Simulation summary

Task: estimate the HSE06 result for KVSe₂ [R3̄m].
Answer: calculated band gap 1.58 eV